Calculated properties

With ωB97X-D3(BJ), we obtain for gaseous Se(NHMe)2 (name: bis(methylamido)selenium) a ZPE of 2.995 eV. With LAK on r²SCAN geometries, we obtain for an O atom (bonded to 2 In and 1 Ga; 3.11 Å from the defect) at interstitial H (charge +1; as a hydroxyl; nearest metals In at 2.7 Å, In at 2.7 Å, In at 2.8 Å, In at 3.2 Å and Ga at 3.4 Å) in amorphous phase of In-Ga-Zn-O with 2:1:1 cation stoichiometry (remark: such values missed their lab check; a learned potential made the glass; the sign means little, as η is near 1) a C_Q(¹⁷O) of -4.47 MHz. With HSE06 hybrid DFT, we obtain for polar orthorhombic (Pca21) ZrO2 with Ge on 3.12% of the cation sites (stress-free, one quasi-random Zr31GeO64 cell, single domain, axis 1 the long one and 3 along the polarization as counted from fluorite) (remark: not checked against measurements) a stiffness tensor element c11 of 313 GPa, a stiffness tensor element c22 of 390 GPa, a stiffness tensor element c33 of 395 GPa, a stiffness tensor element c23 of 130 GPa, a stiffness tensor element c13 of 90 GPa and a stiffness tensor element c12 of 118 GPa. With rev-vdW-DF2, we obtain for In on Ge's site in free-standing monolayer GeS (puckered) (remark: not checked against measurements) a formation energy when neutral (from solid In and diamond-structure Ge) of 0.31 eV. With DFT (PBEsol), we obtain for the perovskite compound CaHfO3 ((001) epilayer with -3% biaxial strain, sp. gr. P21/m) (remark: not checked against measurements) a frequency of the lowest optical mode at Γ in the 20-atom cell without LO-TO splitting of 75 cm-1 and a maximum optical phonon frequency at Γ (20-atom cell, LO–TO splitting neglected) of 830 cm-1. With harmonic transition-state theory on RPBE//rev-vdW-DF2, we obtain for HCOOH(ads) → CHOH(ads) + O(ads) on the Rh(211) surface a log10(k1/s⁻¹), forward step, T = 200 °C of -0.2, a log10(k1/s⁻¹), forward step, T = 300 °C of 1.9, a log10(k1/s⁻¹), forward step, T = 400 °C of 3.4, a log10 of the backward rate constant in site⁻¹ s⁻¹ at 300 °C and unit coverages of 2.4 and a log₁₀ of the surface reaction probability per collision from the gas phase at 300 °C of -11.3. Calculations on the reaction N-H* + SiHCl3 → N-SiHCl2* + HCl on a-Si3N4 with an areal density of 4.3 per nm² for NH2 and 4.3 per nm² for NH (1.16 nm² slab cell, gas phase at 10 Pa) with transition-state theory on r²SCAN+rVV10 (remark: this method missed its lab check on sticking probabilities; its edge-sharing tetrahedra may be unusually reactive; one patch of a glass that a learned potential made; the adsorbed by-product has given its proton to another atom; the slab has a lower form) yield a log kb (base 10, backward reaction, s⁻¹) at 250 °C of 7.7. Calculations on the gas-phase dissociation Si(SiH3)F2⁺ → SiF2 + SiH3⁺ with ωB97M-V//ωB97X-D3(BJ) (remark: not checked against measurements) yield an energy change on dissociation at 0 K of 1.69 eV. Calculations on dissociation of adsorbed CH2NH into CH2N* and H* on Al-terminated Al3Ti(110) with RPBE//rev-vdW-DF2 (remark: not checked against measurements) yield a surface reaction energy ΔE, each adsorbate in its own cell of -0.25 eV. Calculations on ZrO2 in the tetragonal P42/nmc structure with Sr replacing 3.12% of the cations, charge-balanced by vacancies on 1.56% of the O sites (epitaxially strained to the (001) plane of the polar phase at -3% biaxial strain, in its own lowest-energy orientation, single Zr31SrO63 SQS) with DFT (PBEsol) (remark: the same calculation in r2SCAN+rVV10 missed its lab check) yield a ΔE relative to the polar Pca2_1 film of -10.3 meV per formula unit. Calculations on a Br atom (bonded to Hf, and to 3 Ru of the surface; one of 2 alike) of intact adsorbed HfBr4 on clean Ru(0001) (surface coverage 0.99 nm⁻²) with r²SCAN+rVV10 yield a length of the Br–Hf bond of 2.83 Å, a min. Br-Ru bond length (to surface) of 2.66 Å, a Br-Ru bond length to surface (max) of 2.80 Å and a perpendicular height above the outermost heavy atom of the adsorbate-free substrate of 2.2 Å. Calculations on Co(CO)2(a) → Co(CO)(a) + CO(a), CoSi(100), Co/Si termination with rev-vdW-DF2 (remark: this method puts whole depositions too far uphill) yield a surface reaction energy ΔE, each adsorbate in its own cell of 0.09 eV.